Relaxed structures from a DFT study of Si on C's site at the threading edge (a-type) dislocation in SiC (P63mc)

They can include metastable forms and reference structures, such as a clean host or a free molecule. Learned potentials proposed many of the starting structures, and made any amorphous part.

The defect in the dipole's cell (C239Si241, charge +2), relaxed in r2SCAN:
480
Lattice="13.9724 -16.1839 0.0157 16.7774 16.1839 -0.0009 0 0 10.0766" pbc="T T T"
Si 3.005 -3.273 0.005
Si 8.898 -3.328 0.009
Si 11.845 -3.198 0.009
Si 9.943 -0.522 0.007
Si 12.956 -0.447 0.007
Si 16.012 -0.388 0.011
Si 26.511 -0.399 0.019
Si 29.599 -0.44 0.013
Si 19.136 -0.255 0.035
Si 4.053 2.107 0.013
Si 7.654 2.099 0.024
Si 10.853 2.243 0.004
Si 9.014 4.913 0.002
Si 16.81 13.043 0
Si 4.801 -0.776 0.077
Si 7.106 -0.8 0.11
C 5.953 -3.476 1.848
C 22.621 2.498 1.843
C 19.724 2.583 1.833
C 14.85 -13.967 1.901
C 13.501 -11.274 1.899
C 16.633 -11.314 1.909
C 10.437 -11.245 1.889
C 9.001 -8.592 1.882
C 12.04 -8.602 1.893
C 15.117 -8.591 1.901
C 18.233 -8.566 1.906
C 21.331 -8.534 1.909
C 7.482 -6.009 1.875
C 10.501 -5.959 1.887
C 13.527 -5.904 1.896
C 16.611 -5.849 1.899
C 19.752 -5.723 1.907
C 22.88 -5.727 1.905
C 8.9 -3.358 1.885
C 3.016 -3.27 1.887
C 11.847 -3.222 1.897
C 14.88 -3.167 1.9
C 18.007 -3.066 1.907
C 24.598 -3.067 1.905
C 21.346 -2.892 1.883
C 4.668 -0.688 1.927
C 7.282 -0.749 1.94
C 1.83 -0.495 1.876
C 10.029 -0.54 1.887
C 12.971 -0.456 1.892
C 15.985 -0.395 1.9
C 26.518 -0.408 1.909
C 29.584 -0.444 1.901
C 23.416 -0.303 1.887
C 18.943 -0.154 1.862
C 4.115 2.093 1.898
C 7.517 2.062 1.905
C 10.785 2.218 1.895
C 13.889 2.297 1.885
C 25.506 2.317 1.882
C 28.522 2.253 1.894
C 16.864 2.39 1.868
C 5.824 4.816 1.894
C 8.982 4.893 1.902
C 12.106 4.979 1.892
C 15.163 5.033 1.882
C 24.206 5.033 1.872
C 18.156 5.105 1.869
C 21.185 5.134 1.872
C 22.725 7.648 1.875
C 10.465 7.686 1.893
C 13.562 7.701 1.886
C 16.61 7.715 1.88
C 19.65 7.689 1.875
C 21.196 10.212 1.872
C 18.172 10.327 1.881
C 12.048 10.395 1.886
C 15.133 10.377 1.884
C 16.811 13.03 1.887
C 13.754 13.065 1.888
Si 21.656 -1.049 2.392
Si 13.22 -14.859 2.529
Si 11.929 -12.156 2.527
Si 15.023 -12.185 2.525
Si 10.504 -9.484 2.525
Si 13.565 -9.494 2.527
Si 16.668 -9.498 2.527
Si 19.788 -9.513 2.525
Si 8.999 -6.855 2.523
Si 5.946 -6.817 2.52
Si 12.025 -6.835 2.525
Si 15.084 -6.792 2.526
Si 18.199 -6.722 2.522
Si 21.316 -6.679 2.522
Si 4.444 -4.252 2.514
Si 7.45 -4.293 2.515
Si 10.414 -4.208 2.523
Si 13.4 -4.12 2.526
Si 16.488 -4.046 2.526
Si 26.132 -4.002 2.529
Si 19.686 -3.857 2.517
Si 22.943 -3.891 2.51
Si 5.968 -1.779 2.512
Si 8.718 -1.612 2.524
Si 3.185 -1.51 2.534
Si 11.565 -1.437 2.523
Si 14.553 -1.38 2.524
Si 17.653 -1.282 2.526
Si 24.889 -1.294 2.527
Si 27.999 -1.345 2.533
Si 5.736 0.958 2.469
Si 9.293 1.184 2.507
Si 2.379 1.251 2.506
Si 12.443 1.32 2.516
Si 15.476 1.385 2.516
Si 26.94 1.366 2.528
Si 18.399 1.527 2.5
Si 23.961 1.463 2.522
Si 4.215 3.908 2.502
Si 7.426 3.895 2.502
Si 10.598 4.021 2.511
Si 13.685 4.088 2.515
Si 25.665 4.088 2.522
Si 16.701 4.155 2.512
Si 19.678 4.302 2.513
Si 22.671 4.254 2.517
Si 8.929 6.725 2.514
Si 12.035 6.782 2.515
Si 15.101 6.808 2.516
Si 18.128 6.843 2.516
Si 24.237 6.774 2.519
Si 21.182 6.854 2.518
Si 19.662 9.415 2.519
Si 10.474 9.508 2.509
Si 13.585 9.486 2.515
Si 16.637 9.47 2.518
Si 15.253 12.147 2.517
Si 18.263 12.076 2.52
Si 17.06 14.803 2.517
Si 21.14 1.827 2.569
C 5.951 -1.867 4.328
C 13.269 -14.865 4.428
C 11.95 -12.165 4.422
C 15.041 -12.189 4.425
C 10.512 -9.492 4.415
C 13.573 -9.501 4.422
C 16.674 -9.501 4.429
C 19.791 -9.524 4.434
C 8.999 -6.869 4.405
C 5.94 -6.83 4.4
C 12.024 -6.848 4.416
C 15.081 -6.8 4.425
C 18.197 -6.734 4.431
C 21.315 -6.689 4.434
C 4.437 -4.282 4.386
C 7.45 -4.326 4.391
C 10.408 -4.236 4.405
C 13.377 -4.137 4.419
C 16.467 -4.06 4.43
C 26.135 -4 4.432
C 19.675 -3.873 4.436
C 22.915 -3.866 4.434
C 8.744 -1.691 4.402
C 3.228 -1.532 4.407
C 11.519 -1.465 4.416
C 14.492 -1.405 4.416
C 28.052 -1.357 4.426
C 17.561 -1.316 4.414
C 24.943 -1.29 4.42
C 5.671 1.049 4.416
C 9.265 1.181 4.423
C 2.415 1.255 4.418
C 12.391 1.307 4.42
C 15.425 1.363 4.415
C 26.992 1.357 4.422
C 18.357 1.514 4.404
C 24.037 1.496 4.412
C 21.189 1.636 4.361
C 4.219 3.919 4.412
C 7.416 3.869 4.416
C 10.583 4.009 4.415
C 13.666 4.072 4.414
C 16.69 4.133 4.408
C 25.683 4.087 4.416
C 19.685 4.247 4.391
C 22.676 4.228 4.392
C 8.922 6.711 4.418
C 12.026 6.775 4.415
C 15.096 6.796 4.41
C 18.126 6.821 4.4
C 21.177 6.837 4.395
C 24.238 6.765 4.403
C 19.658 9.399 4.396
C 10.468 9.508 4.416
C 13.585 9.481 4.413
C 16.641 9.459 4.405
C 15.272 12.137 4.409
C 18.278 12.064 4.4
C 17.111 14.786 4.411
Si 21.249 -0.287 4.517
Si 14.888 -13.972 5.05
Si 13.519 -11.281 5.046
Si 16.639 -11.323 5.042
Si 10.46 -11.243 5.047
Si 9.004 -8.595 5.043
Si 12.044 -8.609 5.045
Si 15.115 -8.601 5.045
Si 18.228 -8.594 5.047
Si 21.33 -8.569 5.049
Si 7.476 -6.027 5.041
Si 10.493 -5.976 5.044
Si 13.511 -5.917 5.045
Si 16.589 -5.865 5.049
Si 5.947 -3.522 5.046
Si 8.887 -3.416 5.049
Si 3.042 -3.285 5.035
Si 11.811 -3.24 5.044
Si 14.829 -3.18 5.046
Si 4.784 -0.707 5.003
Si 12.89 -0.471 5.049
Si 15.883 -0.407 5.045
Si 7.502 2.014 5.039
Si 4.117 2.105 5.023
Si 10.754 2.208 5.04
Si 13.845 2.28 5.043
Si 16.824 2.37 5.049
Si 19.726 2.529 5.045
Si 22.657 2.512 5.04
Si 5.822 4.796 5.032
Si 8.971 4.86 5.028
Si 12.093 4.963 5.034
Si 15.15 5.019 5.037
Si 24.217 5.039 5.042
Si 18.154 5.087 5.037
Si 21.182 5.123 5.032
Si 22.719 7.642 5.039
Si 10.464 7.661 5.034
Si 13.563 7.691 5.035
Si 16.613 7.705 5.036
Si 19.648 7.682 5.036
Si 21.193 10.2 5.038
Si 18.183 10.32 5.035
Si 12.063 10.389 5.036
Si 15.149 10.369 5.036
Si 16.847 13.021 5.036
Si 13.796 13.06 5.036
Si 19.73 -5.804 5.052
Si 22.886 -5.784 5.055
Si 17.934 -3.073 5.059
Si 24.639 -3.052 5.06
Si 7.256 -1.014 5.097
Si 9.954 -0.559 5.065
Si 1.914 -0.505 5.058
Si 26.619 -0.402 5.054
Si 29.662 -0.449 5.056
Si 18.83 -0.181 5.074
Si 23.631 -0.192 5.112
Si 28.572 2.249 5.052
Si 25.575 2.336 5.056
Si 21.289 -3.224 5.15
C 14.872 -13.967 6.944
C 13.509 -11.269 6.936
C 16.631 -11.31 6.937
C 10.448 -11.239 6.932
C 9.006 -8.575 6.922
C 12.041 -8.594 6.931
C 15.115 -8.589 6.938
C 18.232 -8.583 6.945
C 21.332 -8.55 6.947
C 7.482 -5.997 6.915
C 10.492 -5.944 6.925
C 13.517 -5.899 6.934
C 16.607 -5.855 6.943
C 19.741 -5.753 6.946
C 22.874 -5.731 6.948
C 5.949 -3.499 6.907
C 3.036 -3.282 6.904
C 8.865 -3.347 6.914
C 11.808 -3.218 6.927
C 14.849 -3.169 6.935
C 17.982 -3.081 6.946
C 24.595 -3.059 6.945
C 5.128 -0.785 6.876
C 6.766 -0.807 6.891
C 2.036 -0.51 6.939
C 9.8 -0.546 6.942
C 12.862 -0.466 6.935
C 29.683 -0.45 6.943
C 15.895 -0.416 6.929
C 26.612 -0.412 6.941
C 18.888 -0.309 6.934
C 4.113 2.112 6.927
C 7.587 2.09 6.937
C 10.798 2.23 6.935
C 13.879 2.292 6.932
C 25.537 2.317 6.939
C 28.552 2.252 6.94
C 16.872 2.354 6.929
C 22.638 2.547 6.893
C 19.758 2.564 6.897
C 5.833 4.795 6.933
C 8.997 4.901 6.924
C 12.112 4.986 6.926
C 15.169 5.029 6.923
C 18.166 5.108 6.912
C 24.212 5.06 6.918
C 21.186 5.172 6.896
C 10.469 7.686 6.928
C 13.567 7.705 6.925
C 16.615 7.721 6.918
C 19.647 7.707 6.91
C 22.724 7.672 6.913
C 21.193 10.222 6.911
C 18.179 10.335 6.914
C 12.049 10.401 6.928
C 15.143 10.384 6.923
C 16.844 13.031 6.919
C 13.776 13.068 6.924
C 21.288 -2.838 6.952
C 23.604 -0.31 6.965
Si 4.574 -2.494 7.546
Si 21.2 3.485 7.545
Si 16.528 -13.113 7.571
Si 13.368 -13.045 7.571
Si 11.999 -10.362 7.567
Si 15.086 -10.392 7.567
Si 18.229 -10.44 7.569
Si 8.973 -10.305 7.564
Si 7.49 -7.708 7.561
Si 10.523 -7.698 7.564
Si 13.566 -7.689 7.566
Si 16.656 -7.678 7.567
Si 19.769 -7.633 7.572
Si 5.954 -5.181 7.563
Si 8.959 -5.092 7.567
Si 11.962 -5.002 7.563
Si 15.013 -4.968 7.565
Si 18.115 -4.896 7.567
Si 24.491 -4.863 7.568
Si 21.299 -4.825 7.585
Si 7.336 -2.544 7.57
Si 10.239 -2.328 7.565
Si 13.244 -2.255 7.563
Si 16.305 -2.198 7.567
Si 26.266 -2.184 7.571
Si 19.451 -2.055 7.57
Si 23.1 -2.065 7.566
Si 3.757 0.339 7.568
Si 8.084 0.336 7.587
Si 0.567 0.447 7.562
Si 11.227 0.453 7.57
Si 14.283 0.512 7.567
Si 28.226 0.487 7.575
Si 17.275 0.591 7.579
Si 25.201 0.563 7.596
Si 20.1 0.878 7.553
Si 22.342 0.854 7.551
Si 5.843 2.922 7.571
Si 9.128 3.09 7.559
Si 12.28 3.192 7.56
Si 27.093 3.188 7.573
Si 15.322 3.254 7.562
Si 24.145 3.336 7.56
Si 18.255 3.38 7.554
Si 7.39 5.765 7.555
Si 10.523 5.859 7.554
Si 13.617 5.917 7.556
Si 16.645 5.971 7.555
Si 19.66 5.996 7.555
Si 22.72 5.964 7.558
Si 21.188 8.513 7.557
Si 8.904 8.583 7.557
Si 12.023 8.597 7.554
Si 15.099 8.612 7.555
Si 18.142 8.594 7.555
Si 19.725 11.159 7.555
Si 13.635 11.287 7.554
Si 16.703 11.263 7.555
Si 18.422 13.901 7.555
Si 15.384 13.962 7.555
C 8.959 -10.304 9.445
C 7.493 -7.695 9.441
C 5.958 -5.151 9.433
C 8.977 -5.074 9.449
C 4.517 -2.479 9.428
C 7.395 -2.501 9.436
C 3.563 0.368 9.436
C 8.284 0.378 9.443
C 20.407 0.888 9.427
C 22.043 0.862 9.428
C 15.368 3.272 9.445
C 24.107 3.332 9.429
C 18.296 3.387 9.42
C 21.205 3.53 9.41
C 16.658 5.977 9.44
C 19.665 6.011 9.433
C 22.723 5.977 9.434
C 21.194 8.523 9.438
C 15.096 8.621 9.447
C 18.138 8.6 9.442
C 19.711 11.165 9.444
C 13.613 11.297 9.45
C 16.684 11.273 9.448
C 18.368 13.913 9.446
C 15.328 13.97 9.449
C 14.433 -15.725 9.462
C 16.496 -13.102 9.474
C 13.325 -13.037 9.465
C 11.983 -10.356 9.458
C 15.075 -10.382 9.468
C 18.231 -10.433 9.475
C 10.525 -7.691 9.452
C 13.57 -7.678 9.462
C 16.664 -7.666 9.468
C 19.773 -7.602 9.475
C 22.875 -7.575 9.474
C 11.982 -4.985 9.458
C 15.038 -4.951 9.463
C 18.139 -4.877 9.468
C 24.471 -4.852 9.467
C 21.302 -4.769 9.475
C 10.294 -2.302 9.454
C 13.305 -2.238 9.46
C 16.377 -2.185 9.467
C 26.202 -2.179 9.47
C 19.558 -2.062 9.477
C 23.014 -2.077 9.462
C 11.343 0.477 9.452
C 14.389 0.529 9.457
C 28.128 0.492 9.466
C 17.434 0.609 9.451
C 25.047 0.566 9.476
C 5.848 2.887 9.468
C 9.163 3.111 9.466
C 12.324 3.211 9.457
C 27.047 3.193 9.456
C 7.392 5.779 9.462
C 10.534 5.878 9.459
C 13.632 5.93 9.45
C 12.019 8.609 9.452
Si 21.297 -2.899 10.044
Si 22.578 2.545 10.046
Si 19.816 2.572 10.042
Si 14.821 -13.962 10.088
Si 13.489 -11.262 10.086
Si 16.614 -11.306 10.089
Si 10.429 -11.228 10.083
Si 9 -8.565 10.08
Si 12.036 -8.585 10.083
Si 15.11 -8.582 10.084
Si 18.228 -8.579 10.085
Si 21.332 -8.545 10.087
Si 7.483 -5.973 10.08
Si 10.5 -5.935 10.082
Si 13.526 -5.886 10.082
Si 16.611 -5.844 10.081
Si 19.735 -5.75 10.083
Si 22.883 -5.735 10.08
Si 5.95 -3.434 10.064
Si 14.886 -3.149 10.084
Si 18.018 -3.057 10.081
Si 24.573 -3.049 10.078
Si 1.904 -0.498 10.07
Si 23.362 -0.28 10.076
Si 13.935 2.308 10.076
Si 25.482 2.332 10.082
Si 28.502 2.261 10.087
Si 16.929 2.377 10.067
Si 5.832 4.792 10.072
Si 12.134 4.997 10.076
Si 15.188 5.044 10.073
Si 18.184 5.12 10.068
Si 24.196 5.065 10.071
Si 21.189 5.199 10.075
Si 10.479 7.691 10.072
Si 13.574 7.714 10.072
Si 16.62 7.729 10.073
Si 19.652 7.726 10.075
Si 22.729 7.687 10.076
Si 21.199 10.245 10.077
Si 18.171 10.342 10.076
Si 12.049 10.407 10.069
Si 15.136 10.392 10.073
Si 13.747 13.078 10.073

The defect in the dipole's cell (C239Si241, charge +2), relaxed in r2SCAN:
480
Lattice="13.9724 -16.1839 0.0157 16.7774 16.1839 -0.0009 0 0 10.0766" pbc="T T T"
Si 13.494 -11.261 0.013
Si 10.43 -11.244 0.02
Si 8.996 -8.588 0.016
Si 7.482 -5.996 0.009
Si 3.021 -3.28 0.009
Si 8.901 -3.345 0.006
Si 24.636 -3.077 0.016
Si 26.609 -0.417 0.023
Si 29.648 -0.444 0.017
Si 23.608 -0.343 0.037
Si 4.056 2.116 0.009
Si 7.629 2.104 0.016
Si 25.507 2.303 0.031
Si 28.521 2.254 0.018
Si 24.19 5.029 0.035
Si 21.166 5.131 0.025
Si 22.72 7.647 0.015
Si 19.655 7.705 0.01
Si 21.207 10.229 0.007
Si 18.183 10.332 0.004
Si 16.834 13.037 0.004
Si 13.784 13.067 0.002
Si 4.816 -0.778 0.077
Si 7.113 -0.811 0.109
Si 22.582 2.49 0.068
Si 19.714 2.591 0.113
Si 20.844 0.402 0.709
C 15.907 -0.373 1.849
C 18.727 -0.078 1.779
C 16.776 2.433 1.83
C 14.861 -13.963 1.903
C 10.435 -11.259 1.903
C 13.505 -11.274 1.902
C 16.634 -11.301 1.906
C 9 -8.608 1.894
C 12.042 -8.61 1.895
C 15.121 -8.581 1.896
C 18.237 -8.544 1.898
C 21.33 -8.52 1.901
C 7.485 -6.026 1.88
C 10.505 -5.974 1.887
C 13.531 -5.904 1.888
C 16.62 -5.831 1.883
C 19.768 -5.693 1.897
C 22.909 -5.743 1.897
C 5.964 -3.481 1.85
C 8.909 -3.38 1.881
C 3.036 -3.272 1.89
C 11.847 -3.228 1.888
C 14.876 -3.158 1.881
C 24.659 -3.08 1.914
C 18.012 -3.035 1.868
C 21.424 -2.914 1.876
C 7.306 -0.768 1.932
C 4.689 -0.68 1.928
C 1.858 -0.494 1.876
C 10.02 -0.547 1.877
C 12.933 -0.449 1.869
C 26.604 -0.417 1.912
C 29.631 -0.446 1.902
C 23.591 -0.322 1.91
C 4.109 2.104 1.897
C 7.486 2.059 1.898
C 10.74 2.217 1.88
C 28.536 2.249 1.904
C 13.83 2.31 1.859
C 25.515 2.298 1.909
C 5.815 4.83 1.888
C 8.961 4.897 1.892
C 12.078 4.983 1.878
C 24.195 5.014 1.909
C 15.126 5.052 1.868
C 18.128 5.12 1.867
C 21.18 5.111 1.894
C 22.725 7.626 1.89
C 10.463 7.682 1.884
C 13.555 7.703 1.88
C 16.603 7.719 1.879
C 19.653 7.676 1.887
C 21.207 10.201 1.879
C 18.187 10.32 1.885
C 12.069 10.385 1.886
C 15.147 10.374 1.885
C 16.838 13.025 1.89
C 13.794 13.058 1.892
C 22.592 2.488 1.956
C 19.679 2.61 1.97
Si 13.237 -14.861 2.534
Si 11.935 -12.163 2.535
Si 15.029 -12.18 2.526
Si 10.507 -9.498 2.534
Si 13.572 -9.493 2.527
Si 16.675 -9.482 2.522
Si 19.788 -9.494 2.519
Si 9.003 -6.872 2.528
Si 5.951 -6.835 2.529
Si 12.032 -6.844 2.524
Si 15.096 -6.782 2.517
Si 18.219 -6.694 2.515
Si 21.331 -6.66 2.522
Si 4.459 -4.26 2.518
Si 7.456 -4.308 2.516
Si 10.42 -4.225 2.519
Si 13.403 -4.123 2.514
Si 16.499 -4.033 2.504
Si 26.174 -4.017 2.538
Si 23.01 -3.932 2.541
Si 19.731 -3.817 2.521
Si 5.985 -1.777 2.511
Si 8.726 -1.637 2.517
Si 3.207 -1.509 2.536
Si 11.545 -1.444 2.509
Si 14.504 -1.375 2.488
Si 28.062 -1.354 2.542
Si 17.565 -1.274 2.452
Si 5.7 0.987 2.472
Si 9.248 1.169 2.496
Si 2.384 1.256 2.508
Si 12.389 1.325 2.494
Si 15.402 1.407 2.478
Si 26.96 1.353 2.545
Si 18.279 1.577 2.471
Si 4.21 3.923 2.5
Si 7.407 3.902 2.495
Si 10.567 4.024 2.499
Si 13.647 4.103 2.498
Si 25.663 4.068 2.544
Si 16.655 4.19 2.493
Si 19.65 4.343 2.542
Si 8.921 6.735 2.508
Si 12.024 6.786 2.508
Si 15.085 6.823 2.51
Si 21.184 6.836 2.534
Si 24.239 6.752 2.54
Si 18.115 6.856 2.521
Si 19.672 9.407 2.526
Si 10.49 9.498 2.513
Si 13.595 9.485 2.515
Si 16.645 9.473 2.52
Si 15.282 12.142 2.522
Si 18.284 12.071 2.524
Si 17.095 14.8 2.521
Si 25.015 -1.314 2.564
Si 22.03 -1.223 2.598
Si 23.972 1.45 2.567
Si 22.663 4.22 2.571
Si 21.11 1.665 2.669
C 5.959 -1.871 4.327
C 17.495 -1.327 4.322
C 13.274 -14.867 4.434
C 11.949 -12.173 4.43
C 15.044 -12.184 4.426
C 10.51 -9.511 4.424
C 13.579 -9.501 4.423
C 16.682 -9.485 4.424
C 19.791 -9.508 4.428
C 9.002 -6.89 4.412
C 12.031 -6.857 4.415
C 5.948 -6.848 4.409
C 15.094 -6.788 4.417
C 18.221 -6.697 4.422
C 21.33 -6.668 4.428
C 4.45 -4.292 4.39
C 7.457 -4.341 4.392
C 10.415 -4.253 4.401
C 13.384 -4.138 4.407
C 16.486 -4.04 4.409
C 26.187 -4.018 4.436
C 22.999 -3.947 4.447
C 19.735 -3.794 4.423
C 8.75 -1.715 4.396
C 3.246 -1.533 4.409
C 11.505 -1.474 4.401
C 14.455 -1.404 4.381
C 28.096 -1.362 4.433
C 22.005 -1.236 4.368
C 5.657 1.06 4.416
C 9.233 1.171 4.413
C 2.419 1.258 4.419
C 12.348 1.311 4.4
C 26.985 1.344 4.438
C 15.361 1.392 4.383
C 18.249 1.598 4.362
C 4.214 3.93 4.409
C 7.401 3.873 4.409
C 10.559 4.012 4.403
C 25.665 4.049 4.437
C 13.637 4.085 4.397
C 16.651 4.178 4.389
C 19.639 4.346 4.391
C 8.916 6.72 4.411
C 24.233 6.733 4.426
C 12.022 6.773 4.408
C 15.086 6.811 4.403
C 18.11 6.848 4.405
C 21.18 6.825 4.416
C 19.669 9.392 4.403
C 10.491 9.488 4.416
C 13.601 9.478 4.411
C 16.65 9.466 4.406
C 15.302 12.133 4.412
C 18.3 12.06 4.403
C 17.139 14.784 4.415
C 25.026 -1.306 4.451
C 23.967 1.419 4.451
C 22.647 4.177 4.452
C 21.04 1.578 4.569
Si 13.519 -11.282 5.049
Si 16.64 -11.309 5.04
Si 12.045 -8.62 5.047
Si 15.122 -8.592 5.041
Si 18.238 -8.563 5.038
Si 21.328 -8.539 5.039
Si 7.482 -6.043 5.047
Si 10.498 -5.993 5.044
Si 13.519 -5.919 5.037
Si 16.609 -5.848 5.033
Si 22.918 -5.765 5.047
Si 19.767 -5.72 5.031
Si 5.958 -3.529 5.047
Si 8.896 -3.435 5.047
Si 3.059 -3.288 5.037
Si 11.813 -3.248 5.034
Si 14.838 -3.178 5.023
Si 17.985 -3.066 5.019
Si 21.453 -2.908 5.037
Si 4.798 -0.702 5.002
Si 12.857 -0.465 5.028
Si 15.792 -0.369 5.01
Si 18.512 -0.074 5.008
Si 7.473 2.015 5.032
Si 4.109 2.115 5.023
Si 10.714 2.211 5.024
Si 13.788 2.299 5.019
Si 16.732 2.437 5.019
Si 19.635 2.653 4.981
Si 5.814 4.813 5.026
Si 8.951 4.872 5.019
Si 12.066 4.972 5.022
Si 15.112 5.047 5.024
Si 18.111 5.131 5.046
Si 10.464 7.666 5.027
Si 13.555 7.698 5.03
Si 16.601 7.722 5.037
Si 19.649 7.678 5.046
Si 21.204 10.19 5.045
Si 18.195 10.318 5.039
Si 12.079 10.38 5.035
Si 15.16 10.371 5.037
Si 16.87 13.018 5.039
Si 13.827 13.054 5.039
Si 14.89 -13.97 5.051
Si 10.449 -11.268 5.059
Si 9.002 -8.619 5.055
Si 24.68 -3.083 5.054
Si 7.271 -1.036 5.098
Si 9.941 -0.565 5.055
Si 1.932 -0.505 5.06
Si 29.687 -0.455 5.061
Si 26.645 -0.426 5.062
Si 23.544 -0.342 5.057
Si 28.568 2.239 5.059
Si 25.533 2.284 5.073
Si 22.596 2.436 5.111
Si 24.201 4.999 5.071
Si 21.176 5.118 5.07
Si 22.724 7.624 5.055
Si 20.382 0.876 6.556
C 18.977 -0.277 6.749
C 19.733 2.575 6.841
C 14.879 -13.965 6.945
C 10.443 -11.255 6.944
C 13.511 -11.269 6.939
C 16.632 -11.299 6.935
C 9.004 -8.598 6.934
C 12.043 -8.6 6.934
C 15.121 -8.577 6.934
C 18.237 -8.558 6.937
C 21.331 -8.531 6.938
C 7.485 -6.016 6.922
C 10.494 -5.958 6.925
C 13.523 -5.894 6.927
C 16.619 -5.827 6.93
C 19.758 -5.714 6.931
C 22.889 -5.724 6.947
C 5.957 -3.509 6.908
C 8.87 -3.363 6.912
C 3.05 -3.289 6.906
C 11.81 -3.222 6.917
C 14.856 -3.152 6.913
C 24.632 -3.069 6.948
C 18.008 -3.031 6.917
C 21.336 -2.847 6.946
C 5.138 -0.789 6.875
C 6.772 -0.815 6.887
C 9.792 -0.553 6.931
C 2.055 -0.511 6.941
C 12.851 -0.462 6.911
C 29.708 -0.454 6.946
C 15.901 -0.393 6.879
C 26.639 -0.425 6.945
C 4.112 2.119 6.926
C 7.57 2.093 6.93
C 10.77 2.234 6.92
C 28.556 2.246 6.947
C 13.846 2.307 6.907
C 16.834 2.398 6.891
C 5.826 4.809 6.927
C 8.981 4.91 6.915
C 12.091 4.994 6.914
C 15.146 5.046 6.909
C 24.202 5.024 6.949
C 18.151 5.103 6.924
C 21.175 5.139 6.941
C 22.722 7.644 6.931
C 10.465 7.692 6.923
C 13.562 7.709 6.92
C 16.613 7.721 6.919
C 19.648 7.692 6.921
C 21.201 10.207 6.918
C 18.19 10.327 6.918
C 12.065 10.397 6.928
C 15.156 10.381 6.923
C 16.865 13.026 6.922
C 13.805 13.061 6.927
C 23.572 -0.334 6.962
C 25.525 2.295 6.958
C 22.619 2.494 6.992
Si 15.021 -4.957 7.549
Si 18.14 -4.862 7.542
Si 4.585 -2.498 7.547
Si 13.243 -2.252 7.546
Si 16.32 -2.183 7.529
Si 19.54 -2.022 7.48
Si 14.254 0.535 7.538
Si 17.267 0.659 7.479
Si 9.101 3.1 7.548
Si 12.242 3.205 7.544
Si 15.276 3.282 7.539
Si 18.246 3.365 7.544
Si 7.379 5.787 7.546
Si 10.503 5.872 7.545
Si 13.592 5.929 7.546
Si 16.53 -13.104 7.57
Si 13.373 -13.047 7.574
Si 11.997 -10.371 7.572
Si 15.088 -10.382 7.565
Si 18.228 -10.418 7.562
Si 8.966 -10.33 7.582
Si 7.489 -7.73 7.572
Si 10.522 -7.713 7.569
Si 13.569 -7.688 7.562
Si 16.665 -7.657 7.557
Si 19.777 -7.593 7.556
Si 22.875 -7.577 7.564
Si 5.96 -5.192 7.567
Si 8.962 -5.108 7.568
Si 11.964 -5.008 7.558
Si 24.507 -4.867 7.565
Si 21.323 -4.757 7.552
Si 7.344 -2.554 7.569
Si 10.238 -2.335 7.558
Si 26.292 -2.196 7.573
Si 23.128 -2.089 7.573
Si 3.769 0.341 7.567
Si 8.076 0.339 7.581
Si 0.586 0.447 7.564
Si 11.206 0.458 7.556
Si 25.21 0.529 7.581
Si 28.248 0.478 7.579
Si 5.833 2.935 7.565
Si 27.09 3.168 7.582
Si 24.135 3.3 7.607
Si 21.17 3.435 7.576
Si 22.714 5.933 7.583
Si 16.628 5.974 7.554
Si 19.653 5.982 7.57
Si 21.191 8.497 7.568
Si 12.019 8.601 7.55
Si 15.096 8.613 7.554
Si 18.144 8.587 7.559
Si 19.736 11.152 7.56
Si 13.649 11.284 7.555
Si 16.715 11.259 7.557
Si 18.439 13.899 7.558
Si 15.406 13.958 7.558
Si 22.319 0.783 7.681
C 17.294 0.672 9.338
C 5.963 -5.165 9.438
C 8.976 -5.094 9.45
C 15.039 -4.938 9.448
C 18.158 -4.828 9.445
C 4.53 -2.484 9.43
C 7.402 -2.512 9.433
C 10.291 -2.309 9.447
C 13.295 -2.231 9.444
C 16.36 -2.153 9.435
C 19.545 -1.918 9.411
C 3.584 0.372 9.435
C 8.274 0.38 9.436
C 0.495 0.461 9.447
C 11.314 0.481 9.435
C 14.328 0.55 9.423
C 12.28 3.22 9.439
C 15.303 3.298 9.416
C 18.254 3.376 9.428
C 10.514 5.885 9.448
C 13.604 5.939 9.438
C 16.636 5.977 9.437
C 19.66 5.977 9.449
C 21.195 8.5 9.449
C 12.018 8.607 9.448
C 15.095 8.617 9.446
C 18.144 8.584 9.448
C 19.723 11.154 9.449
C 18.39 13.91 9.449
C 16.502 -13.092 9.473
C 13.337 -13.036 9.468
C 11.981 -10.363 9.464
C 15.077 -10.371 9.466
C 18.228 -10.411 9.469
C 8.948 -10.332 9.465
C 7.483 -7.727 9.452
C 10.519 -7.707 9.457
C 13.569 -7.675 9.458
C 16.669 -7.641 9.458
C 19.776 -7.569 9.464
C 22.874 -7.564 9.467
C 11.98 -4.99 9.453
C 24.499 -4.864 9.467
C 21.324 -4.735 9.459
C 26.252 -2.191 9.475
C 23.111 -2.094 9.477
C 25.169 0.54 9.471
C 28.19 0.488 9.469
C 5.839 2.898 9.463
C 9.135 3.119 9.455
C 27.054 3.179 9.469
C 24.095 3.286 9.484
C 21.151 3.395 9.455
C 7.38 5.796 9.453
C 22.701 5.916 9.46
C 13.632 11.289 9.451
C 16.7 11.264 9.451
C 15.36 13.965 9.453
C 22.232 0.722 9.566
Si 15.909 -0.37 10.038
Si 16.833 2.424 10.036
Si 14.835 -13.958 10.09
Si 16.617 -11.292 10.086
Si 12.038 -8.592 10.086
Si 15.115 -8.569 10.079
Si 18.235 -8.551 10.077
Si 21.329 -8.522 10.079
Si 10.501 -5.949 10.082
Si 13.529 -5.885 10.075
Si 16.624 -5.816 10.067
Si 19.761 -5.71 10.074
Si 22.899 -5.724 10.076
Si 5.958 -3.444 10.065
Si 11.841 -3.204 10.076
Si 14.878 -3.142 10.065
Si 18.016 -3.012 10.053
Si 21.398 -2.885 10.064
Si 1.931 -0.498 10.071
Si 9.924 -0.526 10.075
Si 12.911 -0.442 10.062
Si 18.768 -0.199 10.058
Si 10.811 2.249 10.067
Si 13.874 2.327 10.052
Si 5.825 4.811 10.066
Si 8.992 4.925 10.069
Si 12.102 5.008 10.063
Si 15.149 5.065 10.061
Si 18.157 5.13 10.075
Si 10.47 7.7 10.066
Si 13.563 7.719 10.068
Si 16.614 7.731 10.074
Si 12.064 10.399 10.07
Si 15.148 10.388 10.075
